Calculated properties

Within r²SCAN, from the optical spectrum, Cs$_{12}$Rb$_{3}$Au$_{4}$ (No. 229) is found to have a conduction-electron plasma energy of 1.29 eV.
TaNiGe (No. 62) was studied in r²SCAN, from the optical spectrum, where its conduction-electron plasma energy equals 2.92 eV.
DyTl$_{7}$ (No. 225) was studied in r²SCAN, from the optical spectrum, where its conduction-electron plasma energy equals 5.58 eV.
ZrTi$_{2}$N (No. 65) was studied in r²SCAN, from the optical spectrum, where its conduction-electron plasma energy equals 3.54 eV.
Ta$_{8}$Al (No. 148) was studied in r²SCAN+D4, from the optical spectrum, where its conduction-electron plasma energy equals 3.90 eV.
Within r²SCAN, from the optical spectrum, W2N (P63/mmc) is found to have a conduction-electron plasma energy of 5.59 eV.
Within r²SCAN+rVV10, from the optical spectrum, YCu$_{2}$Ge$_{2}$ (No. 139) is found to have a conduction-electron plasma energy of 4.80 eV.
Y$_{4}$Zn$_{2}$O (No. 12) was studied in r²SCAN, from the optical spectrum, where its conduction-electron plasma energy equals 2.60 eV.
Within r²SCAN, from the optical spectrum, PdTe$_{5}$ (No. 10) is found to have a conduction-electron plasma energy of 4.57 eV.
Ta$_{3}$SiN (No. 63) was studied in r²SCAN, from the optical spectrum, where its conduction-electron plasma energy equals 3.89 eV.
Within r²SCAN, from the optical spectrum, CoPbGe (No. 216) is found to have a conduction-electron plasma energy of 3.90 eV.
Within PBEsol, from the optical spectrum, Zr6Sn2O (P4/mnc) (wavelength: 555, thickness: 200) is found to have a conduction-electron plasma energy of 2.26 eV.
Nb$_{4}$InC$_{2}$As (No. 187) was studied in r²SCAN, from the optical spectrum, where its conduction-electron plasma energy equals 4.14 eV.
La$_{2}$Ni$_{2}$In (No. 127) was studied in r²SCAN, from the optical spectrum, where its conduction-electron plasma energy equals 3.61 eV.
Within r²SCAN, from the optical spectrum, gamma-zirconium monohydride (No. 131) is found to have a conduction-electron plasma energy of 3.96 eV.
Within PBEsol, from the optical spectrum, La$_{2}$ON (No. 166) (wavelength: 633, thickness: 10) is found to have a conduction-electron plasma energy of 5.28 eV.
Ti$_{4}$Zn$_{2}$O (No. 227) was studied in r²SCAN, from the optical spectrum, where its conduction-electron plasma energy equals 1.38 eV.
ThAl (No. 63) was studied in r²SCAN, from the optical spectrum, where its conduction-electron plasma energy equals 3.08 eV.
Within r²SCAN, from the optical spectrum, CaCuIn2 (Cmcm) is found to have a conduction-electron plasma energy of 4.55 eV.
La$_{4}$Zn$_{2}$O (No. 227) was studied in r²SCAN, from the optical spectrum, where its conduction-electron plasma energy equals 1.11 eV.
Ca$_{9}$Mg$_{4}$Ni (No. 194) was studied in r²SCAN, from the optical spectrum, where its conduction-electron plasma energy equals 2.59 eV.
Sc$_{6}$RhTe$_{2}$ (No. 189) was studied in r²SCAN, from the optical spectrum, where its conduction-electron plasma energy equals 2.00 eV.
Within r²SCAN, from the optical spectrum, Pd$_{2}$InAl (No. 123) is found to have a conduction-electron plasma energy of 7.51 eV.
Within r²SCAN, from the optical spectrum, Ca$_{2}$Al$_{3}$Sn (No. 8) is found to have a conduction-electron plasma energy of 3.78 eV.